Calculated properties

4H-SiC (space group P63mc), Nb_C center, 4H polytype, C k site, charge state +2, 1 unpaired electron, Nb relaxed off-site, free-carrier scattering neglected, defect concentration 1×10²⁰ cm⁻³ / r2SCAN + T-matrix and Boltzmann transport (remark: this method missed its lab check on dopants that give free carriers; leaves out scattering by the defect's spin or reorientation) / average mass-only phonon-defect scattering rate at 2 THz 0.72 ns⁻¹ / average mass-only phonon-defect scattering rate at 3 THz 5.0 ns⁻¹ / average mass-only phonon-defect scattering rate at 4 THz 28 ns⁻¹ / average mass-only phonon-defect scattering rate at 6 THz 360 ns⁻¹ / average mass-only phonon-defect scattering rate at 8 THz 96 ns⁻¹ / average mass-only phonon-defect scattering rate at 12 THz 71 ns⁻¹